r²SCAN ΔSCF on r²SCAN+rVV10 geometries run on (0001)-oriented wurtzite-phase ZnO, surface-hydroxylated to 5.6 bridging OH groups/nm², surface Zn atom (bonded to 3 O, and to O of the adsorbate; 1.2 Å below the adsorbate-free surface's top heavy atom) beside the adsorbed product of the step O-Sn(OMe)3* + H2O → O-Sn(OH)(OMe)2* + MeOH (earlier: Sn(OMe)4 monomer binds at O-H and loses OMe as MeOH), at a coverage of 0.92/nm² (remark: its lab check passed, but had no case like this; the slab has an unscreened polarization field; the product may have lower forms) finished: final-state contribution to the Zn 2p3/2 core-level shift relative to the substrate peak = 0.20 eV